DFT results

Task: estimate the r²SCAN result for O interstitial in amorphous In-Ga-Zn-O (In:Ga:Zn = 1:2:1) (charge -1, with O bonded to Zn at 2.00 Å, In at 2.06 Å, In at 2.22 Å) (remark: a learned potential made the glass).
Answer: Bader charge of that O -1.09 e